Calculated properties

formula & symmetry & theory & remark & relative total energy (R$\bar{3}$m phase taken as zero) [meV atom⁻¹] \\
\hline
Na2O & P63/mmc & DFT-LDA & doubtful: it includes the strain energy of another functional's geometry & 85.75 \\